DFT results

Task: estimate the HISS result for a substitutional Ga impurity at the In site in ScInMn2O6 (scandium indium manganese oxide) (R3) (1 in 4).
Answer: theoretical ε(lowest unoccupied) − ε(highest occupied) 1.485 eV, total magnetization of the cell 32 Bohr magnetons and maximum site-projected spin moment 4.239 Bohr magnetons

Task: estimate the HSEsol result for a substitutional Bi impurity at the S site (next to 4 Cd) in ordered Cd0.5Hg0.5S (P3m1) (1 in 16) (remark: doubtful: the moment doesn't fit the electron count, so bands are partly filled on this k-mesh).
Answer: theoretical ε(lowest unoccupied) − ε(highest occupied) 0.000 eV, total magnetization of the cell 1.5 Bohr magnetons and maximum site-projected spin moment 0.420 Bohr magnetons

Task: estimate the r²SCAN result for a substitutional Se impurity at the Br site (4-fold site) in RbBr2Cl (P-1) (1 in 12).
Answer: theoretical ε(lowest unoccupied) − ε(highest occupied) 0.932 eV

Task: estimate the LDA result for a substitutional In impurity at the Ca site in CaB2C2 (I4/mcm) (1 in 8).
Answer: theoretical ε(lowest unoccupied) − ε(highest occupied) 0.000 eV

Task: estimate the WC result for In substituting for Pb (site 2 of 2) in Pb3SnS4 (Cmmm) (1 in 12).
Answer: theoretical ε(lowest unoccupied) − ε(highest occupied) 0.000 eV

Task: estimate the HSEsol result for Ge substituting for As (site 1 of 4) in CdIn4As4Se (R3m) (1 in 16).
Answer: theoretical ε(lowest unoccupied) − ε(highest occupied) 0.000 eV

Task: estimate the HSE06 result for La6SiGe2Se3 (C2/m).
Answer: theoretical ε(lowest unoccupied) − ε(highest occupied) 0.000 eV

Q: What does N12 give for a substitutional Ge impurity at the Ga site (site 3 of 4) in Ga3PSb2 (R3) (1 in 24)?
A: The theoretical ε(lowest unoccupied) − ε(highest occupied) is 0.000 eV.

Q: What does HSE06+D3(BJ) give for a substitutional Ru impurity at the Mo site in 2H-molybdenum diselenide (P6_3/mmc) (1 in 8)?
A: The theoretical ε(lowest unoccupied) − ε(highest occupied) is 0.000 eV, the total magnetization of the cell is 2 Bohr magnetons and the maximum site-projected spin moment is 0.806 Bohr magnetons.

Q: What does mBEEF give for a neutral Ga antisite on the P site (next to 2 Ga and 2 In) in InGa6P2As5 (Cm) (28-atom cell)?
A: The theoretical ε(lowest unoccupied) − ε(highest occupied) is 0.000 eV.

Task: estimate the HSE06+D3(BJ) result for a substitutional I impurity at the Te site in WMoSe3Te (P-3m1) (1 in 8).
Answer: theoretical ε(lowest unoccupied) − ε(highest occupied) 0.000 eV

Q: What does DD-RSH-CAM give for a substitutional Fe impurity at the Si site in reidite (zirconium silicate) (I4_1/a) (1 in 8)?
A: The theoretical ε(lowest unoccupied) − ε(highest occupied) is 2.315 eV, the total magnetization of the cell is 4 Bohr magnetons and the maximum site-projected spin moment is 3.828 Bohr magnetons.

Q: What does HSE06 give for BaInSb (barium indium antimonide) (Pnma)?
A: The theoretical ε(lowest unoccupied) − ε(highest occupied) is 0.000 eV.

Q: What does HSE06 give for a neutral Ba vacancy (12-fold site) in Ba3Al2Sn3 (P21/m) (32-atom cell)?
A: The theoretical ε(lowest unoccupied) − ε(highest occupied) is 0.000 eV, the total magnetization of the cell is 0.000 Bohr magnetons and the maximum site-projected spin moment is 0.009 Bohr magnetons.

Task: estimate the PBEsol result for Mg substituting for Sn in chalcopyrite ZnSnAs2 (I-42d) (1 in 8).
Answer: theoretical ε(lowest unoccupied) − ε(highest occupied) 0.000 eV

Task: estimate the DD-r²SCANH result for the neutral Mg vacancy (site 2 of 2) in Mg2AgInS4 (magnesium silver indium sulfide) (Cm) (32-atom cell).
Answer: theoretical ε(lowest unoccupied) − ε(highest occupied) 0.000 eV

Q: What does SG4 give for Bi substituting for Se (next to 6 Ge) in SnGe5Se3Te3 (Cm) (1 in 9)?
A: The theoretical ε(lowest unoccupied) − ε(highest occupied) is 0.000 eV.

Q: What does r²SCAN give for PbSnS2 (lead tin sulfide) (C2/m)?
A: The theoretical ε(lowest unoccupied) − ε(highest occupied) is 0.019 eV.

Task: estimate the r²SCAN+D3(BJ)-ATM+SOC result for a substitutional Ag impurity at the Cd site in CdInSbS (R3m) (1 in 7).
Answer: theoretical ε(lowest unoccupied) − ε(highest occupied) 0.000 eV

Q: What does r²SCAN+D3(BJ)-ATM give for the neutral Al self-interstitial in GaAl5P5As (Pm) (24-atom cell)?
A: The theoretical ε(lowest unoccupied) − ε(highest occupied) is 0.000 eV.

Task: estimate the PBEsol result for β-arsenic telluride.
Answer: theoretical ε(lowest unoccupied) − ε(highest occupied) 0.173 eV

Q: What does HSE06 give for a neutral In antisite on the As site (next to 1 Al and 3 In) in InAlAsSb (P3m1) (32-atom cell)?
A: The theoretical ε(lowest unoccupied) − ε(highest occupied) is 0.000 eV.

Task: estimate the LDA result for a substitutional Cd impurity at the In site (site 4 of 5) in In5Ga2As7 (indium gallium arsenide) (Cm) (1 in 15).
Answer: theoretical ε(lowest unoccupied) − ε(highest occupied) 0.000 eV

Q: What does optB88-vdW give for cubic barium disilicide?
A: The theoretical ε(lowest unoccupied) − ε(highest occupied) is 0.027 eV.

Task: estimate the HSE06 result for Li3BiO4 (lithium bismuth oxide) (P2/c).
Answer: theoretical ε(lowest unoccupied) − ε(highest occupied) 3.069 eV

Q: What does N12-SX give for a neutral Se vacancy (site 1 of 4) in NaCr5Se8 (C2/m) (28-atom cell)?
A: The theoretical ε(lowest unoccupied) − ε(highest occupied) is 0.464 eV, the total magnetization of the cell is 30 Bohr magnetons and the maximum site-projected spin moment is 3.238 Bohr magnetons.

Task: estimate the DD-r²SCANH result for Cl substituting for S (next to 2 In and 1 Sc) in ScInS3 (Cc) (1 in 18).
Answer: theoretical ε(lowest unoccupied) − ε(highest occupied) 0.000 eV

Q: What does HSE06 give for a substitutional Ge impurity at the Ga site (next to 4 Sb) in ordered GaAs0.5Sb0.5 (P3m1) (1 in 16)?
A: The theoretical ε(lowest unoccupied) − ε(highest occupied) is 0.000 eV.

Q: What does PBEsol give for a substitutional Pt impurity at the In site in rock-salt indium nitride (Fm-3m) (1 in 16) (remark: doubtful: a missing or small moment may come from starting with too little spin, or none)?
A: The theoretical ε(lowest unoccupied) − ε(highest occupied) is 0.000 eV.

Q: What does HSE06 give for the neutral Ca vacancy (5-fold site) in Ba-Ca-Pd compound BaCa3Pd (I4mm) (25-atom cell)?
A: The theoretical ε(lowest unoccupied) − ε(highest occupied) is 0.000 eV.

Q: What does sX-LDA give for Sb substituting for Se in SrSeO3 (Pnma) (25% Sb)?
A: The theoretical ε(lowest unoccupied) − ε(highest occupied) is 0.000 eV.

Task: estimate the PBEsol result for Tl substituting for In (site 1 of 2) in YSc2In3Se6 (C2/m) (1 in 9).
Answer: theoretical ε(lowest unoccupied) − ε(highest occupied) 0.076 eV